Task: estimate the GAM result for Mg14InSn in No. 123.
Answer: near-Fermi-level density of states (DOS, window half-width ≈ 0.4 eV) 0.408 states/eV per atom

Q: What does MGGAC give for a neutral Ca vacancy (next to 4 Ca and 12 Pt) in Ca3LaPt8 in P3m1 (36-atom cell)?
A: The near-Fermi-level density of states (DOS, window half-width ≈ 0.4 eV) is 0.497 states/eV per atom.